DFT results

Q: What does r2SCAN meta-GGA give for Ru2IrNi (P3m1)?
A: The bulk resistivity × MFP, basal plane is 5.720 10⁻¹⁶ Ω m² and the out-of-plane (c-axis) ρλ product is 6.619 10⁻¹⁶ Ω m².

Q: What does revPBE give for hcp Hf (P63/mmc)?
A: The bulk resistivity × MFP, basal plane is 15.09 10⁻¹⁶ Ω m² and the out-of-plane (c-axis) ρλ product is 12.27 10⁻¹⁶ Ω m².

Task: estimate the DFT (PBEsol) result for B2 MgAu (Pm-3m) (-2.4% uniaxial strain along [001], other dimensions held).
Answer: bulk resistivity × MFP, basal plane 8.575 10⁻¹⁶ Ω m², out-of-plane (c-axis) ρλ product 8.665 10⁻¹⁶ Ω m², E_strain 2.457 meV atom⁻¹ and uniaxial stress (+ tensile, − compressive) -2.379 GPa

Task: estimate the AM05 result for WC-type MoP (at 2 GPa).
Answer: bulk resistivity × MFP, basal plane 12.35 10⁻¹⁶ Ω m² and out-of-plane (c-axis) ρλ product 8.926 10⁻¹⁶ Ω m²

Q: What does DFT (PBEsol) give for Lu (P63/mmc)?
A: The bulk resistivity × MFP, basal plane is 13.49 10⁻¹⁶ Ω m² and the out-of-plane (c-axis) ρλ product is 5.811 10⁻¹⁶ Ω m².

Task: estimate the DFT-LDA result for tetragonal TaSiC2 (P-4m2).
Answer: bulk resistivity × MFP, basal plane 9.476 10⁻¹⁶ Ω m² and out-of-plane (c-axis) ρλ product 15.01 10⁻¹⁶ Ω m²

Task: estimate the DFT (PBEsol) result for tetragonal Hf2Au (I4/mmm) (+2.4% biaxial strain in the (001) plane, other dimensions held).
Answer: bulk resistivity × MFP, basal plane 19.27 10⁻¹⁶ Ω m², out-of-plane (c-axis) ρλ product 26.02 10⁻¹⁶ Ω m², E_strain 21.15 meV atom⁻¹ and mean in-plane stress (negative in compression) 6.730 GPa

Q: What does DFT (PBEsol) give for trigonal TaSi2C3 (P3m1)?
A: The bulk resistivity × MFP, basal plane is 22.97 10⁻¹⁶ Ω m², the out-of-plane (c-axis) ρλ product is 14.19 10⁻¹⁶ Ω m², the VRH Poisson's ratio is 0.296, the longitudinal sound speed in the polycrystalline material is 7.292 km s⁻¹, the transverse elastic wave velocity in the polycrystal is 3.921 km s⁻¹ and the θD^el is 576.6 K.

Task: estimate the r2SCAN meta-GGA result for cubic Pd (Fm-3m) (+1.5% biaxial strain in the (001) plane).
Answer: bulk resistivity × MFP, basal plane 4.354 10⁻¹⁶ Ω m², out-of-plane (c-axis) ρλ product 4.468 10⁻¹⁶ Ω m², E_strain 1.596 meV atom⁻¹ and mean in-plane stress (negative in compression) 0.989 GPa

Task: estimate the PBE+rVV10L result for hexagonal NbC (P-6m2) (on the lattice of NbN).
Answer: bulk resistivity × MFP, basal plane 6.549 10⁻¹⁶ Ω m² and out-of-plane (c-axis) ρλ product 7.331 10⁻¹⁶ Ω m²

Task: estimate the DFT (PBEsol) result for tetragonal Ti2RuCu (P4mm).
Answer: bulk resistivity × MFP, basal plane 10.45 10⁻¹⁶ Ω m², out-of-plane (c-axis) ρλ product 8.627 10⁻¹⁶ Ω m², VRH Poisson's ratio 0.315, longitudinal sound speed in the polycrystalline material 5.880 km s⁻¹, transverse elastic wave velocity in the polycrystal 3.058 km s⁻¹ and θD^el 422.0 K

Task: estimate the PBE+SOC result for Rb (Im-3m) (-0.8% biaxial strain in the (001) plane).
Answer: bulk resistivity × MFP, basal plane 22.23 10⁻¹⁶ Ω m², out-of-plane (c-axis) ρλ product 22.38 10⁻¹⁶ Ω m², E_strain 0.142 meV atom⁻¹ and mean in-plane stress (negative in compression) -0.050 GPa

Task: estimate the DFT (PBEsol) result for IrPtNiAl3 (P4mm).
Answer: bulk resistivity × MFP, basal plane 11.82 10⁻¹⁶ Ω m², out-of-plane (c-axis) ρλ product 15.19 10⁻¹⁶ Ω m², VRH Poisson's ratio 0.337, longitudinal sound speed in the polycrystalline material 5.252 km s⁻¹, transverse elastic wave velocity in the polycrystal 2.603 km s⁻¹ and θD^el 368.5 K

Task: estimate the DFT (PBEsol) result for fluorite-type LuH2 (+2.25% biaxial strain in the (001) plane, other dimensions held).
Answer: bulk resistivity × MFP, basal plane 14.02 10⁻¹⁶ Ω m², out-of-plane (c-axis) ρλ product 14.47 10⁻¹⁶ Ω m², E_strain 6.977 meV atom⁻¹ and mean in-plane stress (negative in compression) 4.627 GPa

Q: What does DFT (PBEsol) give for alpha-Zr (P63/mmc)?
A: The bulk resistivity × MFP, basal plane is 14.79 10⁻¹⁶ Ω m² and the out-of-plane (c-axis) ρλ product is 9.371 10⁻¹⁶ Ω m².

Task: estimate the r2SCAN meta-GGA result for rhombohedral W4Nb (R-3m).
Answer: bulk resistivity × MFP, basal plane 9.823 10⁻¹⁶ Ω m², out-of-plane (c-axis) ρλ product 9.136 10⁻¹⁶ Ω m², VRH Poisson's ratio 0.297, longitudinal sound speed in the polycrystalline material 5.271 km s⁻¹, transverse elastic wave velocity in the polycrystal 2.834 km s⁻¹ and θD^el 371.9 K

Q: What does DFT (PBEsol) give for rock-salt TaC (+3.6% uniaxial strain along [001], other dimensions held)?
A: The bulk resistivity × MFP, basal plane is 7.063 10⁻¹⁶ Ω m², the out-of-plane (c-axis) ρλ product is 7.319 10⁻¹⁶ Ω m², the E_strain is 28.36 meV atom⁻¹ and the uniaxial stress (+ tensile, − compressive) is 22.56 GPa.

Q: What does r2SCAN meta-GGA give for tetragonal Ta3Ru2Al (P4/mmm)?
A: The bulk resistivity × MFP, basal plane is 10.56 10⁻¹⁶ Ω m², the out-of-plane (c-axis) ρλ product is 52.84 10⁻¹⁶ Ω m², the VRH Poisson's ratio is 0.304, the longitudinal sound speed in the polycrystalline material is 4.961 km s⁻¹, the transverse elastic wave velocity in the polycrystal is 2.633 km s⁻¹ and the θD^el is 346.0 K.

Task: estimate the DFT (PBEsol) result for rhombohedral Ba2N (R-3m) (at 1 GPa).
Answer: bulk resistivity × MFP, basal plane 20.75 10⁻¹⁶ Ω m² and out-of-plane (c-axis) ρλ product 63.25 10⁻¹⁶ Ω m²

Q: What does DFT (PBEsol) give for hexagonal MoRu3 (P-6m2)?
A: The bulk resistivity × MFP, basal plane is 5.164 10⁻¹⁶ Ω m² and the out-of-plane (c-axis) ρλ product is 6.460 10⁻¹⁶ Ω m².

Q: What does r2SCAN meta-GGA give for hexagonal Mo2AsP (P-6m2) (on the lattice of Ta2AsP)?
A: The bulk resistivity × MFP, basal plane is 14.18 10⁻¹⁶ Ω m² and the out-of-plane (c-axis) ρλ product is 9.674 10⁻¹⁶ Ω m².

Task: estimate the DFT (PBEsol) result for trigonal HfMoN (P3m1) (on the lattice of HfMoC).
Answer: bulk resistivity × MFP, basal plane 14.12 10⁻¹⁶ Ω m² and out-of-plane (c-axis) ρλ product 13.63 10⁻¹⁶ Ω m²

Task: estimate the r2SCAN meta-GGA result for B2 CoAl (Pm-3m) (+1.6% biaxial strain in the (001) plane, other dimensions held).
Answer: bulk resistivity × MFP, basal plane 18.34 10⁻¹⁶ Ω m², out-of-plane (c-axis) ρλ product 21.64 10⁻¹⁶ Ω m², E_strain 8.189 meV atom⁻¹ and mean in-plane stress (negative in compression) 6.967 GPa

Q: What does r2SCAN meta-GGA give for α-Pt2Si?
A: The bulk resistivity × MFP, basal plane is 16.96 10⁻¹⁶ Ω m² and the out-of-plane (c-axis) ρλ product is 6.288 10⁻¹⁶ Ω m².

Q: What does DFT (PBE) give for delta-TiCu?
A: The bulk resistivity × MFP, basal plane is 4.801 10⁻¹⁶ Ω m² and the out-of-plane (c-axis) ρλ product is 7.379 10⁻¹⁶ Ω m².

Q: What does DFT (PBEsol) give for β-Sn (I41/amd) (+1% biaxial strain in the (001) plane)?
A: The bulk resistivity × MFP, basal plane is 7.670 10⁻¹⁶ Ω m², the out-of-plane (c-axis) ρλ product is 9.377 10⁻¹⁶ Ω m², the E_strain is 1.968 meV atom⁻¹ and the mean in-plane stress (negative in compression) is 1.119 GPa.

Q: What does DFT (PBEsol) give for trigonal Ti2AgAl (P3m1)?
A: The bulk resistivity × MFP, basal plane is 16.61 10⁻¹⁶ Ω m², the out-of-plane (c-axis) ρλ product is 100.8 10⁻¹⁶ Ω m², the VRH Poisson's ratio is 0.288, the longitudinal sound speed in the polycrystalline material is 5.764 km s⁻¹, the transverse elastic wave velocity in the polycrystal is 3.146 km s⁻¹ and the θD^el is 411.1 K.

Task: estimate the DFT-LDA result for gamma-TiAl.
Answer: bulk resistivity × MFP, basal plane 7.761 10⁻¹⁶ Ω m² and out-of-plane (c-axis) ρλ product 10.05 10⁻¹⁶ Ω m²

Q: What does r2SCAN meta-GGA give for α′-Ag3In (Pm-3m) (-1.5% biaxial strain in the (001) plane)?
A: The bulk resistivity × MFP, basal plane is 9.001 10⁻¹⁶ Ω m² and the out-of-plane (c-axis) ρλ product is 9.571 10⁻¹⁶ Ω m².

Q: What does DFT-LDA give for hexagonal close-packed Re?
A: The bulk resistivity × MFP, basal plane is 6.607 10⁻¹⁶ Ω m² and the out-of-plane (c-axis) ρλ product is 4.395 10⁻¹⁶ Ω m².

Task: estimate the DFT (PBEsol) result for trigonal Hf2NbCN2 (P3m1).
Answer: bulk resistivity × MFP, basal plane 8.050 10⁻¹⁶ Ω m², out-of-plane (c-axis) ρλ product 11.94 10⁻¹⁶ Ω m², VRH Poisson's ratio 0.233, longitudinal sound speed in the polycrystalline material 6.644 km s⁻¹, transverse elastic wave velocity in the polycrystal 3.919 km s⁻¹ and θD^el 575.1 K

Q: What does DFT (PBEsol) give for trigonal Hf2TaC2N (P-3m1)?
A: The bulk resistivity × MFP, basal plane is 10.11 10⁻¹⁶ Ω m², the out-of-plane (c-axis) ρλ product is 16.66 10⁻¹⁶ Ω m², the VRH Poisson's ratio is 0.215, the longitudinal sound speed in the polycrystalline material is 6.351 km s⁻¹, the transverse elastic wave velocity in the polycrystal is 3.827 km s⁻¹ and the θD^el is 557.9 K.